[LDA on PBEsol geometries] Ir (space group Fm-3m), randomly placed Ta atoms on Ir sites, 5.8 per 100 lattice sites: density of states at the Fermi level = 0.85 states/(eV atom)